Computed values

rhodium(IV) oxide (P42/mnm, tetragonal) | RPBE | average volume per atom 10.9 Å³/atom
Nb3CN2 (Amm2), (010) surface, 13.7 Å film | DFT (PBEsol) | surface formation energy 3.39 J/m^2
GaAl3P3As (R3m), (11-20) surface, 9.7 Å film | DFT (LDA) | surface formation energy 1.00 J/m^2
ordered Ge1.5Sn0.5SiN4 (Pm, monoclinic) | DFT (PBE) | K0 175 GPa
ZnInAlS4 (R3m, rhombohedral), (11-20) surface plane, film 5.9 angstroms in thickness | hybrid DFT (HSE06) (remark: doubtful: the cells may differ in a second way, such as a distortion that only some of them made, so their differences needn't come from the stated change) | calculated direct band gap 2.423 eV
mercuric telluride (F-43m, cubic), (110) surface plane, film 11.5 angstroms in thickness | PET-OMat-S (machine-learned potential) | surface formation energy 0.10 J/m^2
AuCuAl2 (P21/m, monoclinic), (100) surface plane, film 6.2 angstroms in thickness | DFT (PBEsol) | calculated Eg 0.00 eV
Be3CuO4 (Amm2, orthorhombic) | PBE+D4 | density of states N(E) averaged over approximately EF ± 0.4 eV 0.272 states/eV per atom | spin polarization near EF -56.93 % | highest spin moment of any atom 0.575 μB
nickel monoaluminide (R-3m, rhombohedral), (11-20) surface plane, film 9.5 angstroms in thickness | DFT (PBE) (remark: doubtful: it includes the strain energy of another functional's geometry) | surface formation energy 1.72 J/m^2
SnSiGeO6 (P1), neutral O vacancy (site 1 of 6), 27-atom cell, from the pure elements | SevenNet-0 (machine-learned potential) | defect formation enthalpy ΔHf 4.10 eV
B2 PtAl, (110) surface plane, film 6.6 angstroms in thickness | DFT (LDA) (remark: doubtful: it includes the strain energy of another functional's geometry) | surface formation energy 1.32 J/m^2
ordered Hf0.5Zr0.5GeO4 (I-4, tetragonal) | DFT (r2SCAN) | calculated largest gap near EF 4.424 eV | calculated energy gap between occupied and unoccupied states 4.424 eV
CdZnS2 (P63mc), (10-10) surface, 10.4 Å film | DFT (PBE) | electron affinity 4.45 eV
Al3As2P (Cc, monoclinic) | WC (remark: doubtful) | me* 0.31 mₑ
zinc-blende cadmium(II) oxide, (110) surface plane, film 7.3 angstroms in thickness | optB88-vdW | electron affinity 5.32 eV
SnSi2 (P3m1, trigonal) | DFT (PBEsol) | cell parameter a 4.104 Å | lattice constant c 10.08 Å | mass per unit volume 3.948 g/cc | average nearest-neighbour interatomic distance 2.466 Å | minimum interatomic distance excluding H atoms 2.345 Å